DFT results

When V_{Ir}^0 in IrInO4 (I4_1md, no. 109) (pure-element reservoirs, 24-atom supercell) is calculated with SCAN (remark: doubtful: it includes the strain energy of another functional's geometry), the formation energy E_f is 6.3 eV.
When the (11-20) surface plane of BaOsF6 (R-3, no. 148) (3.7 Å slab) is calculated with SevenNet-l3i5+D3(BJ) (machine-learned potential) (remark: doubtful), the surface energy γ is 0.4 J/m^2.
When Ir_{Ru} in Ca2RuNiGe2 (P-4m2, no. 115) (site fraction 1/4) is calculated with vdW-DF2 (remark: doubtful: it includes the strain energy of another functional's geometry), the ΔE_sub is -0.2 eV.
We ran HSE06 on the (100) surface plane of KH2N (P2_12_12, no. 18) (9.2 Å slab) and found that its electron affinity χ is 1.0 eV.
We ran PBEsol+SOC on the (10-10) surface plane of BaMnP2Se8 (P-3, no. 147) (5.3 Å slab) and found that its largest atomic spin magnetic moment is 3.628 μ_B and its highest atom-resolved orbital moment mL in absolute value is 0.020 μ_B.
When the (010) surface plane of Pb3Sn2S2Te3 (Cm, no. 8) (6.5 Å slab) is calculated with LDA, the VBM depth below vacuum is 4.7 eV.
We ran HSE06 on the (11-20) surface plane of BaPdAgZn (R3m, no. 160) (6.7 Å slab) (remark: doubtful: it includes the strain energy of another functional's geometry) and found that its surface energy γ is 0.7 J/m^2.
We ran r2SCAN on V_{Ga}^0 (12-fold site) in BaNi4Ga6 (P-6m2, no. 187) (pure-element reservoirs, 33-atom supercell) and found that its formation energy E_f is 1.5 eV.
We ran HSE06 on Cl_{S} (site 3 of 5) in a sheet of Hf2Zr2S5Te3 (site fraction 1/15) (remark: doubtful: it includes the strain energy of another functional's geometry) and found that its ΔE_sub is -0.2 eV.
When Pd_{Mo} in A15 Mo3Pt (Pm-3n, no. 223) (with 4.17% palladium) is calculated with HSE06 (remark: doubtful), the electronic DOS in a window of about ±0.4 eV centered on the Fermi energy is 0.704 states/eV per atom.
When the (110) surface plane of zinc cyanamide (I-42d, no. 122) (9.3 Å slab) is calculated with PET-OMAD-S+D3(BJ) (machine-learned potential), the surface energy γ is 0.5 J/m^2.
When Fe4CoPd2Ni (P4mm, no. 99) is calculated with EAM (force field) (remark: doubtful: it relaxed to a cell whose proportions differ from the given one's by over 8%), the isotropic shear modulus μ (Hill approximation) is 44.17 GPa, the Young's modulus (Voigt–Reuss–Hill average) is 121.5 GPa, the C11 is 210.1 GPa, the C12 is 119.7 GPa, the C13 is 157.3 GPa and the C33 is 169.5 GPa.
When Pb substituting for Bi in Pd9CuBi2 (P4/mmm) (1 in 4) is calculated with HSE06, the electronic DOS in a window of about ±0.4 eV centered on the Fermi energy is 0.486 states/eV per atom.
We ran r2SCAN on the (10-10) surface plane of Zn3S2Te (P6_3mc, no. 186) (6.8 Å slab) and found that its surface energy γ is 0.6 J/m^2.
We ran PBEsol on Sr_{K}^0 in K2SrZn2S4 (C2/m, no. 12) (pure-element reservoirs, 27-atom supercell) and found that its formation energy E_f is 0.2 eV.
We ran HSEsol on Cl_{Se} (site 1 of 6) in TaMo3Se6Te2 (P3m1, no. 156) (site fraction 1/18) and found that its largest atomic spin magnetic moment is 0.453 μ_B.